ZnIrSbO6 in P42nm, No. 102, at 300 K
functional: r2SCAN
frequency below which heat is carried in 100 nm grains (50%): 99 cm-1
frequency below which heat is carried in 100 nm grains (90%): 209 cm-1

YMoN3 in Cmcm, No. 63
functional: r2SCAN
mean phonon frequency (Y): 171 cm-1
mean phonon frequency (Mo): 270 cm-1
mean phonon frequency (N): 504 cm-1

GaZr4N3 in P63/mmc, No. 194
functional: r2SCAN
remark: without LO-TO splitting
highest zone-center phonon: 530 cm⁻¹

Ca2(O2)F2 in C2/m
functional: r2SCAN
highest phonon frequency: 898 cm-1
mean phonon frequency: 299 cm-1
Debye temperature of the mean phonon frequency: 573 K
widest phonon gap: 390 cm-1
zero point energy: 55.6 meV/atom
isochoric specific heat at 298 K: 0.831 J/(g K)